Formula	Space group	Functional	Remark	Heat of formation [eV/atom]
rhombohedral ZrHf3C2	R-3m	OFR2	doubtful: it includes the strain energy of another functional's geometry	-0.77